Computed values

[GAM] MgSSe4Zn4 in I-4m2, with the lattice vectors of CdZn4SSe4: reciprocal of the direction-averaged inverse hole effective mass = 0.333 m₀